α-cristobalite SiO2(101) with 4.9 single silanols per nm², band of the antisymmetric Ru-C stretch of CH bonded to two C and Ru (mixed with the skeletal bend at CH bonded to two C and Ru; one mode per cell) at the reacting site before the step O-Ru(C5H5)* + HCOOH → O-Ru(O2CH)* + CpH (earlier: RuCp2 binds at O-H and loses Cp as CpH), 1.6 nm² cell; rev-vdW-DF2 (remark: not checked against measurements); IIR per cell (E ⊥ surface) 1.8 km/mol
amino-functionalized (001) facet of monoclinic-phase HfO2, carrying 3.8 NH2 bridges and 3.8 OH bridges per nm², Cl atom (bonded to B, and to Hf of the surface; accepting an H bond from N) of intact adsorbed BCl3, surface coverage 0.95 nm⁻²; r2SCAN ΔSCF on r2SCAN+rVV10 geometries (remark: not checked against measurements; the surface is metastable, as it has a lower form); Cl 2p3/2 binding energy shift relative to Cl bonded to B in gas-phase BCl3 -3.26 eV; initial-state component of the Cl 2p3/2 binding energy shift with respect to Cl bound to B in gaseous BCl3 -1.61 eV; final-state relaxation contribution to the Cl 2p3/2 chemical shift from chlorine bonded to boron in the free BCl3 molecule -1.65 eV
beta-Ga2O3 [C2/m, #12], vacancy on the O sublattice paired with Sn on the Ga site, Ga site of CN 6 (mean Ga–O 2.00 Å) plus O site of CN 4 (mean O–Ga 2.01 Å), net spin 1 μB at charge +2, 0 μB at charge +1, metastable at charges +2 and +1; r2SCAN (remark: one charge is never the lowest (negative U); the pair isn't bound at some charges; the host also self-traps holes; such barriers missed their lab check, and real ones can be far lower); classical hole trapping barrier from configuration-coordinate potential energy curves, defect charge +1 before capture 0.05 eV; Marcus barrier for hole capture in charge state +1 0.06 eV
*Ni(C2H5)Cl → *NiCl + *C2H5 on the Al-terminated (10-11) facet of Ni2Al3; harmonic transition-state theory on rev-vdW-DF2 (remark: this method missed its lab check on barriers); log10 k_fwd (s⁻¹) at 200 °C 6.9; log10 k_fwd (s⁻¹) at 300 °C 7.8; log10 k_fwd (s⁻¹) at 400 °C 8.5; log10 of the site-normalized backward rate constant in s⁻¹ at unit coverages, 300 °C 4.5